Simulation summary

DFT-r2SCAN predicts that substitutional Mg on the In site (Mg_In) in IGZO (ZnInGaO4) in R3m (ordered cell, defect charge -1) has a smallest eigenvalue of the on-site force-constant matrix of Mg of 6.0 eV/Å², an intermediate principal on-site spring constant k_mid of magnesium of 9.4 eV/Å² and a Mg self-force constant along the stiffest principal axis of 9.4 eV/Å².

DFT-r2SCAN gives Mg on B's site in BN in F-43m (charge -1) a diagonal element of the isotropic on-site force-constant matrix of Mg of 30.6 eV/Å².

DFT-HSE06 predicts that substitutional Mg on the Al site (Mg_Al) in zincblende aluminium antimonide (in the q = -1 charge state) has a diagonal element of the isotropic on-site force-constant matrix of Mg of 6.0 eV/Å².

DFT-HSE06 predicts that Mg on Si's site in 4H-SiC in P63mc (4H polytype, quasi-cubic (k) Si site, charge -2) has a smallest eigenvalue of the on-site force-constant matrix of Mg of 13.5 eV/Å², an intermediate principal on-site spring constant k_mid of magnesium of 15.2 eV/Å² and a Mg self-force constant along the stiffest principal axis of 15.2 eV/Å².

DFT-r2SCAN predicts that Mg on Be's site in wurtzite BeO in P63mc (neutral) has a smallest eigenvalue of the on-site force-constant matrix of Mg of 19.7 eV/Å², an intermediate principal on-site spring constant k_mid of magnesium of 23.6 eV/Å² and a Mg self-force constant along the stiffest principal axis of 23.6 eV/Å².

DFT-r2SCAN gives substitutional Mg on the Ga site (Mg_Ga) in cubic gallium(III) antimonide (in the q = -1 charge state) a diagonal element of the isotropic on-site force-constant matrix of Mg of 6.3 eV/Å².

DFT-HSE06 predicts that Mg on Ga's site in beta-Ga2O3 in C2/m (octahedral Ga site, charge -1) has a smallest eigenvalue of the on-site force-constant matrix of Mg of 9.4 eV/Å², an intermediate principal on-site spring constant k_mid of magnesium of 13.2 eV/Å² and a Mg self-force constant along the stiffest principal axis of 13.3 eV/Å².

DFT-PBEsol predicts that substitutional Mg on the Sn site (Mg_Sn) in rutile tin(IV) oxide in P42/mnm (in the q = -2 charge state) has a smallest eigenvalue of the on-site force-constant matrix of Mg of 7.5 eV/Å², an intermediate principal on-site spring constant k_mid of magnesium of 8.7 eV/Å² and a Mg self-force constant along the stiffest principal axis of 12.5 eV/Å².